[r2SCAN] Al (space group Fm-3m, no. 225), brittle cleavage along a (111) sheet of Zr solutes occupying Al lattice sites, 1 Zr per 4 primitive in-plane unit cells (planar density 3.63 × 10¹⁴ cm⁻²), electrically neutral cell, fracture plane between layers initially 2.30 Å apart (remark: not checked against measurements): change in work of separation per Zr solute atom vs. the undoped crystal, without surface relaxation = 0.30 eV, ideal cleavage strength (rigid separation) = 14.1 GPa, relative shift of the maximum traction from the pure-crystal value = 3.9 %
[PBEsol] Co (space group P6_3/mmc, no. 194), brittle cleavage along a (0001) sheet of Zr solutes occupying Co lattice sites, 1 Zr per 4 primitive in-plane unit cells (planar density 4.78 × 10¹⁴ cm⁻²), electrically neutral cell, fracture plane between layers initially 1.98 Å apart (remark: not checked against measurements): change in work of separation per Zr solute atom vs. the undoped crystal, without surface relaxation = -0.46 eV, ideal cleavage strength (rigid separation) = 32.4 GPa, relative shift of the maximum traction from the pure-crystal value = -10.9 %